Calculated properties

pseudobrookite Ga2TiO5 by r2SCAN => static dielectric constant 28.0